{"compound": "MnFe3Ni", "space_group": "I4mm", "system": "(110) surface, 3.9 Å film", "method": "PBEsol", "remark": "doubtful", "vacuum work function [eV]": 4.78}
{"compound": "Cu3In2GaSe6", "space_group": "C2", "method": "LDA", "remark": "doubtful: it includes the strain energy of another functional's geometry", "formation energy from the elements [eV atom⁻¹]": -0.41}